Calculations on M'-type lutetium tantalate with r2SCAN meta-GGA yield a me* of 1.98 m_e.